Simulation summary

PBEsol predicts that Y3ZnIn2Al3 (P-62m) has an elastic stiffness c33 of 114.5 GPa, an elastic stiffness c44 of 64.21 GPa, a Poisson's ratio ν$_{H}$ in the Hill approximation of 0.260, a polycrystalline longitudinal sound velocity of 4.914 km/s, a polycrystalline transverse sound velocity of 2.797 km/s and a Debye temperature from elastic wave velocities of 332.2 K.